Task: estimate the r²SCAN+rVV10 result for ferroelectric orthorhombic ZrO₂(100) on top of tetragonal ZnP₂(001).
Answer: work of separation 0.886 J/m², shortest distance across 2.03 Å and interface dipole 0.0557 eV

Q: What does r²SCAN+rVV10 give for bcc Mo(110) on top of cubic ScPt(110)?
A: The work of separation is 3.59 J/m², the shortest distance across is 2.56 Å and the contact potential is 1.11 eV.

Task: estimate the r²SCAN+rVV10 result for I4/mcm Ni2B(110) on P4/mbm YB4(100).
Answer: work of separation 3.77 J/m², shortest distance across 1.97 Å and contact potential 0.963 eV

Task: estimate the r²SCAN+rVV10 result for Fd-3m TiW(100) [bcc (100)] on Fm-3m TiC(100).
Answer: work of separation 4.89 J/m², shortest distance across 2.02 Å and contact potential -0.523 eV

Q: What does r²SCAN+rVV10 give for fcc Pt(111) on top of hexagonal PdTe(0001), lattice match 2?
A: The work of separation is 2.24 J/m², the shortest distance across is 2.53 Å and the contact potential is 0.942 eV.

Task: estimate the r²SCAN+rVV10 result for Fm-3m Ir2P(111) on Fm-3m ThO2(111) (remark: this method failed a lab check: work of separation).
Answer: work of separation 1.46 J/m²

Q: What does r²SCAN+rVV10 give for cubic SnF₃(110) on top of tetragonal CuGaSe₂(101)?
A: The work of separation is 0.424 J/m², the shortest distance across is 1.94 Å and the interface dipole is 0.447 eV.

Task: estimate the r²SCAN+rVV10 result for Fm-3m MgO(100) on F-43m BeS(100).
Answer: work of separation 1.32 J/m², shortest distance across 1.57 Å and interface dipole -2.28 eV